Computed values

Mg<sub>2</sub>Cd<sub>5</sub>HgTe<sub>8</sub> [Cm] was studied in HSE06 (remark: doubtful: it includes the strain energy of another functional's geometry), where its E<sub>f</sub> equals -0.67 eV per atom.
Sc<sub>4</sub>IrCu<sub>2</sub>Al [R-3m] was studied in PET-MAD-S 1.6 (machine-learned potential), where its E<sub>f</sub> equals -0.57 eV per atom.
Within PBEsol, YLu<sub>3</sub>Si<sub>4</sub> [Cm] is found to have an E<sub>f</sub> of -0.87 eV per atom.
CoAgAl<sub>2</sub> [Fm-3m] was studied in PET-OMat-S (machine-learned potential), where its E<sub>f</sub> equals -0.19 eV per atom.
Within HSE06, NbWTi₄Si₂C₈ [Pm] is found to have an E<sub>f</sub> of -0.07 eV per atom.
Within OFR2, Ca<sub>4</sub>Ga<sub>8</sub>Sn<sub>3</sub>Ge [I4/mmm] (remark: doubtful: it includes the strain energy of another functional's geometry) is found to have an E<sub>f</sub> of -0.29 eV per atom.
CuFeCoSn<sub>2</sub> [Pmma] was studied in PBEsol, where its E<sub>f</sub> equals -0.06 eV per atom.
Within SevenNet-l3i5 (machine-learned potential), YbCu<sub>2</sub>Si<sub>2</sub> [I4/mmm] is found to have an E<sub>f</sub> of -0.47 eV per atom.
HfZr<sub>2</sub>Ti<sub>2</sub>N<sub>5</sub> [Immm] was studied in PBEsol, where its E<sub>f</sub> equals -1.87 eV per atom.
Within HSE06, CsRb<sub>4</sub>I<sub>5</sub> [Immm] is found to have an E<sub>f</sub> of -1.72 eV per atom.
Within r²SCAN, Cr<sub>3</sub>MoFe<sub>16</sub>Rh<sub>4</sub> [P-43m] (remark: doubtful) is found to have an E<sub>f</sub> of 0.16 eV per atom.
Hf<sub>2</sub>NiC [Cmcm] was studied in HSE06 (remark: doubtful: it includes the strain energy of another functional's geometry), where its E<sub>f</sub> equals -0.75 eV per atom.
Sc<sub>2</sub>RuCo [P4/mmm] was studied in PET-OMat-S (machine-learned potential), where its E<sub>f</sub> equals -0.44 eV per atom.
VSn<sub>2</sub> [P6<sub>4</sub>22] was studied in r²SCAN (remark: doubtful), where its E<sub>f</sub> equals 0.16 eV per atom.
Al<sub>5</sub>GaP<sub>5</sub>As [P1] was studied in r²SCAN, where its E<sub>f</sub> equals -0.69 eV per atom.
Within LDA, YScTa<sub>2</sub>Ir<sub>4</sub>Sb<sub>4</sub> [Pm] (remark: doubtful: it includes the strain energy of another functional's geometry) is found to have an E<sub>f</sub> of -0.69 eV per atom.